{"formula": "LaCoNiAs2", "sg": "I-4m2, No. 119", "xc": "DFT (PBEsol)", "elastic Debye temperature [K]": 301.6}
{"formula": "Cs2NaTaTeSe3", "sg": "Cm", "xc": "r2SCAN meta-GGA", "hole mass (harmonic mean over directions) [m_e]": 1.110, "highest zone-centre vibration of the computed cell [cm⁻¹]": 277.5, "energy of mixing from Cs2NaTaSe4 and Cs2NaTaTe4 in the I-42m structure [meV/atom]": -1.068}